crystal	symmetry	case	method	remark	surface energy σ [J/m^2]
(11-20)-oriented PtCaAs surface	P-6m2	10.5 Å thin film	DFT (PBEsol)	-	1.1
Co2Pt4Ni3	C2/m	(100) surface, 12.2 Å film	EAM (force field)	-	2.3
(11-20)-oriented PtCoFe surface	P-6m2	8.2 Å thin film	SevenNet-l3i5 (machine-learned potential)	-	2.4
(010)-oriented CuAuBa2 surface	Amm2	6.8 Å thin film	HSE03	doubtful: it includes the strain energy of another functional's geometry	0.5
(100)-oriented SnAlZn2Ba surface	I4mm	4.6 Å thin film	DFT (r2SCAN)	-	0.8
K5AuI4	I4/mmm	(001) surface, 17.3 Å film	hybrid DFT (HSE06)	-	0.1
(100)-oriented Ga4InAs2Sb3 surface	I-4m2	4.3 Å thin film	MACE-MPA-0 (machine-learned potential)	-	0.4
(100)-oriented GaZnCa6 surface	I4/mmm	10.5 Å thin film	DFT (PBEsol)	-	0.6
(11-20)-oriented ilmenite-type zinc metastannate surface	-	10.6 Å thin film	rigid-ion Morse (force field)	-	1.9
(100)-oriented GaCuZr surface	Pnma	9.7 Å thin film	PET-OMat-S (machine-learned potential)	-	1.9
(101)-oriented Ag4PdCa5 surface	P4/mmm	10.6 Å thin film	r2SCAN+D3(BJ)	doubtful: it includes the strain energy of another functional's geometry	1.0
(010)-oriented InBNP surface	Cm	7.5 Å thin film	PET-MAD-S 1.6 (machine-learned potential)	doubtful: the cells may differ in a second way, such as a distortion that only some of them made, so their differences needn't come from the stated change	-0.1
(11-20)-oriented InSiO3 surface	P-31m	7.1 Å thin film	DFT (PBEsol)	-	1.0
(010)-oriented WScN3 surface	P21/m	5.2 Å thin film	DFT (PBEsol)	-	1.6
Sc2SbBi	Pbcm	(010) surface, 3.6 Å film	r2SCAN+SOC	doubtful: it includes the strain energy of another functional's geometry	0.7
InGa2Sn	P4/nmm	(101) surface, 8.2 Å film	hybrid DFT (HSE06)	doubtful: it includes the strain energy of another functional's geometry	0.3
(110)-oriented GaRu2Sc3 surface	P4/mmm	9.1 Å thin film	N12	doubtful: it includes the strain energy of another functional's geometry	1.9
(110)-oriented InZnPd2 surface	Fm-3m	8.9 Å thin film	DFT (r2SCAN)	-	1.1
CaPtH4	Immm	(110) surface, 12.0 Å film	PET-OMat-S+D3(BJ) (machine-learned potential)	-	0.5
(010)-oriented MnCa5P4 surface	Cm	4.0 Å thin film	MACE-MPA-0 (machine-learned potential)	not the ground state	0.7
(100)-oriented Ni6Fe5Cr surface	C2/m	12.1 Å thin film	BEEF-vdW	doubtful: it includes the strain energy of another functional's geometry	2.1
(110)-oriented RhZr2Mg surface	P4mm	9.1 Å thin film	DFT (PBEsol)	-	1.7
TlSbTeO6	P312	(11-20) surface, 5.3 Å film	DFT (PBEsol)	-	0.7
(100)-oriented VNa2KSe4 surface	I-42m	7.5 Å thin film	BEEF-vdW	doubtful: it includes the strain energy of another functional's geometry	0.2
(110)-oriented PdTa surface	P4/mmm	9.8 Å thin film	DFT (r2SCAN)	-	2.5
(100)-oriented PtRu6 surface	C2/m	13.3 Å thin film	hybrid DFT (HSE06)	doubtful: it includes the strain energy of another functional's geometry	3.0
(100)-oriented Ag2Pd6Pt surface	C2/m	12.4 Å thin film	PET-MAD-S 1.6 (machine-learned potential)	-	1.6
(10-10)-oriented RuTi5 surface	P63/mmc	4.7 Å thin film	hybrid DFT (HSE06)	doubtful: it includes the strain energy of another functional's geometry	1.6
(11-20)-oriented SnSc2N surface	R-3m	4.9 Å thin film	r2SCAN+D3(BJ)	-	1.8
(100)-oriented Ga3ZnCa surface	I4mm	8.3 Å thin film	PET-MAD-S 1.6 (machine-learned potential)	-	0.9
(10-10)-oriented Sn3PtIr2La3 surface	P-62m	6.5 Å thin film	HSE12s	doubtful: it includes the strain energy of another functional's geometry	1.1
(100)-oriented TaZrSi surface	P4/nmm	9.5 Å thin film	DFT-LDA	doubtful: it includes the strain energy of another functional's geometry	2.7